Simulation summary

Q: What does r²SCAN give for orthorhombic Nb₆VMo₅ (Immm)?
A: The Nb 4d orbital occupancy per atom is 4.2, the DOS-weighted average of E − E_F over occupied Nb 4d states is -2.08 eV, the V 3d orbital occupancy per atom is 3.8, the DOS-weighted average of E − E_F over occupied V 3d states is -1.45 eV, the Mo 4d orbital occupancy per atom is 5.3 and the DOS-weighted average of E − E_F over occupied Mo 4d states is -2.01 eV.

Q: What does r2SCAN+rVV10 give for orthorhombic YSc₂Sb (Cmcm)?
A: The Y 4d orbital occupancy per atom is 2.2, the DOS-weighted average of E − E_F over occupied Y 4d states is -1.92 eV, the Sc 3d orbital occupancy per atom is 1.9, the DOS-weighted average of E − E_F over occupied Sc 3d states is -1.09 eV, the Sb 5s orbital occupancy per atom is 1.5 and the DOS-weighted average of E − E_F over occupied Sb 5s states is -9.95 eV.

Task: estimate the r2SCAN+rVV10 result for orthorhombic BaAu₂SnSe₄ (I222).
Answer: Sn 5p orbital occupancy per atom 2.1, Se 4p orbital occupancy per atom 4.7 and barycentre of the filled part of the Se 4p band referenced to the valence band edge E_v -3.23 eV

Task: estimate the r²SCAN result for monoclinic CaMgGe₂O₆ (C2/c).
Answer: Ge 4s orbital occupancy per atom 0.5, barycentre of the filled part of the Ge 4s band referenced to the valence band edge E_v -7.26 eV, Ge 4p orbital occupancy per atom 1.0, barycentre of the filled part of the Ge 4p band referenced to the valence band edge E_v -4.11 eV, O 2p orbital occupancy per atom 5.2 and barycentre of the filled part of the O 2p band referenced to the valence band edge E_v -2.41 eV

Q: What does r²SCAN give for rhombohedral Pt₄Cu (R-3m)?
A: The Pt 5d orbital occupancy per atom is 9.0, the DOS-weighted average of E − E_F over occupied Pt 5d states is -3.37 eV, the Cu 3d orbital occupancy per atom is 9.7 and the DOS-weighted average of E − E_F over occupied Cu 3d states is -2.35 eV.

Q: What does r²SCAN give for cubic SrAg₄In (F-43m)?
A: The Ag 4d orbital occupancy per atom is 9.9, the DOS-weighted average of E − E_F over occupied Ag 4d states is -4.82 eV, the In 5s orbital occupancy per atom is 1.6, the DOS-weighted average of E − E_F over occupied In 5s states is -5.20 eV, the In 5p orbital occupancy per atom is 2.8 and the DOS-weighted average of E − E_F over occupied In 5p states is -1.92 eV.

Q: What does r²SCAN give for tetragonal Y₂Rh₄GaGe₃ (P-4m2)?
A: The Ga 4p orbital occupancy per atom is 2.1, the DOS-weighted average of E − E_F over occupied Ga 4p states is -3.51 eV, the Ge 4s orbital occupancy per atom is 1.3, the DOS-weighted average of E − E_F over occupied Ge 4s states is -9.48 eV, the Ge 4p orbital occupancy per atom is 2.8 and the DOS-weighted average of E − E_F over occupied Ge 4p states is -3.71 eV.

Task: estimate the r²SCAN result for orthorhombic PrRhSi₂ (Cmcm).
Answer: Pr 5d orbital occupancy per atom 2.3, DOS-weighted average of E − E_F over occupied Pr 5d states -2.47 eV, Rh 4d orbital occupancy per atom 8.4, DOS-weighted average of E − E_F over occupied Rh 4d states -3.10 eV, Si 3p orbital occupancy per atom 2.7 and DOS-weighted average of E − E_F over occupied Si 3p states -3.25 eV

Task: estimate the r2SCAN+rVV10 result for triclinic C₉H₁₂ClCuN₅O₆ (P-1).
Answer: Cu 3d orbital occupancy per atom 9.2, barycentre of the filled part of the Cu 3d band referenced to the valence band edge E_v -1.78 eV, C 2p orbital occupancy per atom 2.7, barycentre of the filled part of the C 2p band referenced to the valence band edge E_v -5.65 eV, O 2p orbital occupancy per atom 4.8 and barycentre of the filled part of the O 2p band referenced to the valence band edge E_v -4.07 eV

Task: estimate the r2SCAN+rVV10 result for monoclinic Ag₃MgCl₈ (C2/m).
Answer: Ag 4d orbital occupancy per atom 9.5, DOS-weighted average of E − E_F over occupied Ag 4d states -3.55 eV, Cl 3p orbital occupancy per atom 5.5 and DOS-weighted average of E − E_F over occupied Cl 3p states -2.76 eV

Task: estimate the r²SCAN result for Ti3Pt2Ga4 (C2/m).
Answer: Ga 4p orbital occupancy per atom 2.4 and DOS-weighted average of E − E_F over occupied Ga 4p states -3.80 eV

Task: estimate the r²SCAN result for YRhIrB2 (I-4m2).
Answer: B 2p orbital occupancy per atom 2.5 and DOS-weighted average of E − E_F over occupied B 2p states -4.08 eV

Task: estimate the r²SCAN result for Sr2MgSi2O7 (P21/c).
Answer: Si 3p orbital occupancy per atom 0.9, barycentre of the filled part of the Si 3p band referenced to the valence band edge E_v -3.50 eV, O 2p orbital occupancy per atom 5.3 and barycentre of the filled part of the O 2p band referenced to the valence band edge E_v -1.94 eV

Task: estimate the r²SCAN result for orthorhombic Sc₂Pt₄GeSi (Amm2).
Answer: Sc 3d orbital occupancy per atom 1.8, DOS-weighted average of E − E_F over occupied Sc 3d states -2.71 eV, Pt 5d orbital occupancy per atom 9.0, DOS-weighted average of E − E_F over occupied Pt 5d states -3.98 eV, Ge 4s orbital occupancy per atom 1.4 and DOS-weighted average of E − E_F over occupied Ge 4s states -9.84 eV

Task: estimate the r²SCAN result for cubic TiTcRhSn (F-43m).
Answer: Sn 5s orbital occupancy per atom 1.3, DOS-weighted average of E − E_F over occupied Sn 5s states -9.23 eV, Sn 5p orbital occupancy per atom 2.8 and DOS-weighted average of E − E_F over occupied Sn 5p states -4.54 eV

Task: estimate the r2SCAN+rVV10 result for monoclinic RbKHgBr₄ (P2₁/m).
Answer: Rb 4p orbital occupancy per atom 6.0, barycentre of the filled part of the Rb 4p band referenced to the valence band edge E_v -9.45 eV, K 3p orbital occupancy per atom 6.0, barycentre of the filled part of the K 3p band referenced to the valence band edge E_v -12.16 eV, Hg 5d orbital occupancy per atom 10 and barycentre of the filled part of the Hg 5d band referenced to the valence band edge E_v -5.64 eV